Calculated properties

When C6H2Br2N2O [P2_12_12_1] (2 GPa) is calculated with OFR2, the effective mass of electrons is 3.57 m₀.